First-principles data

formula & symmetry & method & calculated band gap [eV] \\
\hline
Ba$_3$IF$_5$ & P4/nmm, tetragonal & DD-r2SCANH with spin-orbit coupling & 6.50 \\